At the HSE06 + spin-orbit coupling level, monoclinic barium zirconium tantalum sulfide (Ba2ZrTaS6) [P2_1/c] shows a Seebeck coefficient along the maximum-conductivity direction at zero doping and T = 300 K of -8 uV/K and a thermopower S at 300 K (undoped, direction of second-highest electrical conductivity) of -9 uV/K.